DFT results

Q: What does GGA-PBEsol give for a single Ir adatom on α-cristobalite SiO2(101) with 4.9 single silanols per nm² (unreacted with the surface) (remark: the same calculation in r2SCAN+rVV10 missed its lab check; may include a change of the surface itself; rests on an intact structure that is metastable against reacting with the surface)?
A: The binding energy against the free atom (positive if bound) is 2.11 eV.

Q: What does r2SCAN+rVV10 give for a single Cu adatom on Si(100)-(2×1):H (1 H per Si dimer atom) (without surface reaction) (remark: this method missed its lab check; an atom lies within the surface)?
A: The binding energy against the free atom (positive if bound) is 2.24 eV.

Task: estimate the r2SCAN+rVV10 result for the Ag monomer on monolayer MoS₂ (without surface reaction) (remark: this method missed its lab check).
Answer: binding energy against the free atom (positive if bound) 0.86 eV

Task: estimate the RPBE result for a single Ni adatom on bare TiN(111), ending in Ti (unreacted with the surface) (remark: the same calculation in r2SCAN+rVV10 missed its lab check; the program warned about an electronic state; the slab's magnetism may be an artefact).
Answer: binding energy against the free atom (positive if bound) 4.15 eV

Q: What does RPBE give for Ru/c-TaN(100) (single adatom, clean distorted surface) (without surface reaction) (remark: the same calculation in r2SCAN+rVV10 missed its lab check; rests on an intact structure that is metastable against reacting with the surface; a soft, vacancy-free slab, unlike the real crystal)?
A: The binding energy against the free atom (positive if bound) is 3.95 eV.